First-principles data

Sc(BH4)3 (Fm-3c); r²SCANh; net moment 0.00 μB/atom